Q: What does PET-OMat-S (machine-learned potential) give for intermetallic Ta4Cu3PtAl8 [Immm] (remark: doubtful: the cell and its end members may not have kept one structure)?
A: The mixing energy relative to TaCuAl2 and TaPtAl2 in the I4/mmm structure is 8.219 meV/atom.